Simulation summary

formula  space group  theory  density [g/cm³]  energy above competing phases [meV/atom]  cohesive energy [eV/atom]
KNaAl2O4  I-4  r2SCAN  2.80  42  5.33